First-principles data

At the PBEsol ΔSCF on r2SCAN+rVV10 geometries level, a Cl atom (in C3H7Cl2Si; bonded to Si; one of 2 alike) of reacted Si(nPr)Cl3 (split into C3H7Cl2Si (on O) and Cl (on Hf)) on amorphous HfO2 with 6.7 OH per nm² (coverage 0.84 per nm²) (remark: its lab check passed, but had no case like this; one small patch, and a learned potential made the glass; other products may be lower) shows a core-level Cl 2p3/2 binding energy (from the vacuum level of the adsorbate-free surface, calibrated to one measured line) of 204.56 eV.